First-principles data

ZrCuGe (zirconium copper germanide) (Pnma)
functional: DFT (r2SCAN)
theoretical band-gap energy: 0.00 eV